Computed values

We ran HSE on I incorporated on the S sublattice (I_S) (next to 2 Mo and 1 V) in a sheet of VMoS4 (substitution level 1/24) (remark: doubtful) and found that its workfunction is 5.68 eV.
When Bi incorporated on the Te sublattice (Bi_Te) (site 1 of 2) in Pt5S2Se6Te2 [#1] (substitution level 1/4) is calculated with HSE06+D3(BJ), the average DOS within approximately ±0.4 eV of the Fermi level is 0.142 states/eV per atom.